Calculated properties

[HSE06] Zn2InF8 [P-1]: computed smallest valence-to-conduction band separation at the same k-point = 0.73 eV
[GW (G0W0 from r2SCAN)] langasite-type calcium tantalum gallium silicate: computed smallest valence-to-conduction band separation at the same k-point = 6.88 eV, Z factor at the valence band edge = 0.78, quasiparticle residue at the bottom of the conduction band = 0.83, computed fundamental gap including spin–orbit effects = 6.81 eV, computed smallest same-k valence-to-conduction gap with SOC = 6.86 eV
[HSE06] C15H10F2N2O5 [Pc, no. 7]: computed smallest valence-to-conduction band separation at the same k-point = 2.99 eV, computed fundamental gap including spin–orbit effects = 2.99 eV
[HSE06] KPb2AcCl8 [Pmmm]: computed smallest valence-to-conduction band separation at the same k-point = 4.36 eV, computed fundamental gap including spin–orbit effects = 3.90 eV, computed smallest same-k valence-to-conduction gap with SOC = 3.90 eV
[HSE06] PbSbO2At [Cmcm]: computed smallest valence-to-conduction band separation at the same k-point = 2.65 eV, computed fundamental gap including spin–orbit effects = 1.57 eV, computed smallest same-k valence-to-conduction gap with SOC = 1.79 eV
[HSE06] CsSr2PuO5 [Immm, no. 71]: computed smallest valence-to-conduction band separation at the same k-point = 2.97 eV
[HSE06] Ge5Se4S [C2/m]: computed smallest valence-to-conduction band separation at the same k-point = 0.15 eV, computed fundamental gap including spin–orbit effects = 0.13 eV, computed smallest same-k valence-to-conduction gap with SOC = 0.13 eV
[HSE06] C14H14Mn2N2O16P2 [P-1]: computed smallest valence-to-conduction band separation at the same k-point = 2.01 eV
[r2SCAN+rVV10] Na4Ca2GeAs4 [Cc]: computed smallest valence-to-conduction band separation at the same k-point = 0.58 eV
[HSE06] C10H4Br4N2 [Cc, no. 9]: computed smallest valence-to-conduction band separation at the same k-point = 4.25 eV, computed fundamental gap including spin–orbit effects = 4.16 eV
[HSE06] Pb(HF2)F3 [C2/c, no. 15]: computed smallest valence-to-conduction band separation at the same k-point = 4.33 eV, computed fundamental gap including spin–orbit effects = 4.34 eV, computed smallest same-k valence-to-conduction gap with SOC = 4.34 eV
[HSE06] KBaPdH3 [P63/mmc, no. 194]: computed smallest valence-to-conduction band separation at the same k-point = 2.80 eV, computed fundamental gap including spin–orbit effects = 2.24 eV
[HSE06] K3LiCd2H8 [P-3m1, no. 164]: computed smallest valence-to-conduction band separation at the same k-point = 5.12 eV, computed fundamental gap including spin–orbit effects = 4.75 eV
[HSE06] Ti2F13 [P-1]: computed smallest valence-to-conduction band separation at the same k-point = 0.32 eV
[HSE06] C6H16Ag2Cl4N2 [P21/c, no. 14]: computed smallest valence-to-conduction band separation at the same k-point = 4.48 eV, computed fundamental gap including spin–orbit effects = 4.45 eV
[HSE06] K2CeAlSi4O12 [C2/c]: computed smallest valence-to-conduction band separation at the same k-point = 3.57 eV
[r2SCAN+rVV10] mercuric cyanamide [P21/c, no. 14]: computed smallest valence-to-conduction band separation at the same k-point = 2.38 eV, computed fundamental gap including spin–orbit effects = 2.19 eV
[HSE06] β-Gd2B4O9: computed smallest valence-to-conduction band separation at the same k-point = 7.27 eV
[HSE06] Ho(C2O4)F·4H2O [C2/c] (remark: 4f levels left out): computed smallest valence-to-conduction band separation at the same k-point = 5.75 eV
[HSE06] Cs2P3 [Fddd, no. 70]: computed smallest valence-to-conduction band separation at the same k-point = 1.81 eV, computed fundamental gap including spin–orbit effects = 1.70 eV
[HSE06] CsPrCr2O8 [P-3m1] (remark: 4f levels left out): computed smallest valence-to-conduction band separation at the same k-point = 4.10 eV
[r2SCAN] CaSc2HfS6 [R3, no. 146]: computed smallest valence-to-conduction band separation at the same k-point = 2.21 eV, computed fundamental gap including spin–orbit effects = 2.18 eV
[HSE06] Tl2Sn2Si2O7 [P-3m1, no. 164]: computed smallest valence-to-conduction band separation at the same k-point = 3.70 eV, computed fundamental gap including spin–orbit effects = 2.96 eV, computed smallest same-k valence-to-conduction gap with SOC = 3.63 eV
[HSE06] PbCdOF2 [Cmcm, no. 63]: computed smallest valence-to-conduction band separation at the same k-point = 3.17 eV, computed fundamental gap including spin–orbit effects = 3.06 eV, computed smallest same-k valence-to-conduction gap with SOC = 3.06 eV
[HSE06] C12H32Cl2CuN4O8 [P-1, no. 2]: computed smallest valence-to-conduction band separation at the same k-point = 4.72 eV
[HSE06] MgZnPtO4 [Imma, no. 74]: computed smallest valence-to-conduction band separation at the same k-point = 2.70 eV, computed fundamental gap including spin–orbit effects = 2.77 eV, computed smallest same-k valence-to-conduction gap with SOC = 2.77 eV
[HSE06] ZnCrP2O7 [P-1]: computed smallest valence-to-conduction band separation at the same k-point = 3.70 eV
[HSE06] Li2Co3O6 [Cc, no. 9]: computed smallest valence-to-conduction band separation at the same k-point = 2.69 eV
[GW (G0W0 from r2SCAN)] Mg3SeS2 [Cc, no. 9]: computed smallest valence-to-conduction band separation at the same k-point = 5.08 eV, Z factor at the valence band edge = 0.79, quasiparticle residue at the bottom of the conduction band = 0.83, computed fundamental gap including spin–orbit effects = 5.03 eV, computed smallest same-k valence-to-conduction gap with SOC = 5.03 eV
[HSE06] UP2S6 [P42/m, no. 84]: computed smallest valence-to-conduction band separation at the same k-point = 2.53 eV
[HSE06] CsTmSiS4 [P212121, no. 19] (remark: 4f levels left out): computed smallest valence-to-conduction band separation at the same k-point = 4.03 eV
[r2SCAN+rVV10] C15H12BrN3O [P-1, no. 2]: computed smallest valence-to-conduction band separation at the same k-point = 2.82 eV